First-principles data

rhombohedral ordered Cd0.6Hg0.2Zn0.2S (R3m) | r2SCAN+D3(BJ)-ATM | me*: 0.13 m_0
monoclinic Mg2VI6 (C2/m), freestanding sheet, 1 layer | LDA | me*: 1.46 m_0
Sn3Si2GeN8 (Cm) | HSE06 | me*: 0.28 m_0
orthorhombic ordered Cd0.25Zn0.75S0.75Te0.25 (Imm2) | PBEsol | me*: 0.13 m_0
triclinic Sn3Se2S4 (P-1), freestanding sheet, 1 layer | LDA (remark: doubtful) | me*: 0.33 m_0
monoclinic ordered In0.5Ga0.5AlS2Se (Cm) | MS1 | me*: 0.34 m_0
monoclinic ordered MoS0.6Se1.4 (Cm) | r2SCAN+D3(BJ) (remark: doubtful) | me*: 0.64 m_0
monoclinic Bi5SbS2Te7 (Cm) | r2SCAN+D3(BJ) | me*: 0.25 m_0
tetragonal CsI2F (P4/mmm) | PBEsol | me*: 0.29 m_0
monoclinic HfTiSnS6 (Cm) | r2SCAN+D3(BJ) | me*: 0.70 m_0
orthorhombic Ag2Al6AsP3Te4 (Fmm2) | HISS | me*: 0.39 m_0
trigonal cesium hexachlorostannate (P-3m1) | r2SCAN+SOC | me*: 0.79 m_0
monoclinic ordered InTe0.25Se0.5S0.25 (P2/m) | r2SCAN+D3(BJ) | me*: 0.13 m_0
tetragonal Cu2CrS4 (P-42m) | rVV10 (remark: doubtful: the gap is so narrow that the bands may be inverted) | me*: 2.18 m_0
tetragonal Cs2TiClBr5 (I4mm) | PBEsol (remark: doubtful) | me*: 1.81 m_0
tetragonal Hf4Fe2PdPtSb4 (I-4) | PBEsol | me*: 1.39 m_0
orthorhombic KVCl6 (Imm2) | PBEsol (remark: doubtful) | me*: 1.55 m_0
monoclinic Rb3LuF6 (C2/m) | r2SCAN | me*: 0.53 m_0
tetragonal AgCd2AlSe4 (I-42m) | SCAN+rVV10 | me*: 0.12 m_0
monoclinic Ca5MgTeS5 (Cm) | PBEsol (remark: doubtful) | me*: 0.41 m_0
monoclinic ordered BeGeP0.5As1.5 (C2) | PBEsol | me*: 0.31 m_0
monoclinic aluminum arsenate (P21) | AM05 | me*: 0.62 m_0
AgCoF4 (Cmmm) | r2SCAN+rVV10 (remark: not the ground state; doubtful) | me*: 3.29 m_0
ScInGaCrO6 (R3) | mBJ (remark: doubtful) | me*: 1.00 m_0